According to r2SCAN molecular dynamics, one impact of a neutral 25 eV Ar atom on Si(111):H (one H per top Si atom) after exchange of 5.2 H per nm² for F (0° off-normal, 0 K slab, initial line of flight 1.28 Å from F (1.6 Å above z = 0) and 1.25 Å from Si (0.1 Å below), depth z positive into the slab from the outermost host atom) (remark: one trajectory, not a mean) has an instantaneous depth of the bombarding particle 32.6 fs into the trajectory of -1.43 angstrom, an instantaneous depth of the bombarding particle 39.9 fs into the trajectory of -0.86 angstrom, an instantaneous depth of the bombarding particle 87.9 fs into the trajectory of 1.50 angstrom, an instantaneous depth of the bombarding particle 227.4 fs into the trajectory of 1.92 angstrom, an instantaneous depth of the bombarding particle 336.9 fs into the trajectory of 0.83 angstrom and an instantaneous depth of the bombarding particle 498.9 fs into the trajectory of 1.56 angstrom. According to r2SCAN molecular dynamics, one impact of a neutral 25 eV Kr atom on bare TiN(100) slab (0° (normal) incidence, 1.08 Å from N at the surface top and 1.12 Å from Ti 0.2 Å below the top, 0 K, depth below the topmost host atom, negative for positions above it) (remark: one trajectory, not a mean) has an instantaneous depth of the bombarding particle 51.3 fs into the trajectory of -0.82 angstrom, an instantaneous depth of the bombarding particle 92.9 fs into the trajectory of -0.54 angstrom, an instantaneous depth of the bombarding particle 157.5 fs into the trajectory of -1.69 angstrom, an instantaneous depth of the bombarding particle 174.3 fs into the trajectory of -2.32 angstrom, an instantaneous depth of the bombarding particle 190.5 fs into the trajectory of -3.00 angstrom and an instantaneous depth of the bombarding particle 219 fs into the trajectory of -4.22 angstrom.